AM05 gives Ta3NbW2Ag2 in Pmm2 (at 6 gigapascals) a DOS within ~0.2 eV of E_F of 0.819 states/eV per atom. SevenNet-l3i5 (machine-learned potential) gives Ta6InSn in Pm-3 a V/N of 19.0 Å^3/atom. M11 predicts that Pb3ZnSSe3 in Amm2 (at 2 gigapascals) has a calculated minimum direct energy gap of 4.996 eV. DFT (LDA) predicts that argutite (GeO2) has a formation energy from the elements of -1.94 eV atom⁻¹. Experiment gives it a formation enthalpy of -580 kJ/mol (α, tetragonal). DFT-HSE06 predicts that BaLa2Ir in R-3m ((0001) biaxial strain, ε_∥ = +1%, ε_⊥ = 0) has a calculated E_g of 0.00 eV. r²SCAN+D3(BJ) predicts that WSe2 in P-6m2 (at 8 gigapascals) has an electron band mass of 0.45 m_e. DFT-PBEsol gives trigonal Te in P3121 a lowest q = 0 optical phonon frequency ν_opt (minus sign if imaginary) of 80.20 cm-1. DFT-HSE06 gives ZrCoCu4 in F-43m (remark: doubtful) a formation energy from the elements of -0.13 eV atom⁻¹. DFT-HSE06 gives CuP2MoSe6 in C2/m a maximum spin magnetic moment on a single atom of 0.359 μ_B. WC predicts that TiRh4Al5 in P4/mmm has a DOS within ~0.2 eV of E_F of 0.347 states/eV per atom. DFT-PBEsol gives Zr6CN4O in C2 (biaxially strained by +3% in the (001) plane) a V/N of 12.4 Å^3/atom. MACE-MPA-0 (machine-learned potential) predicts that In5B2P5As2 in Imm2 has a formation energy from the elements of 0.03 eV atom⁻¹.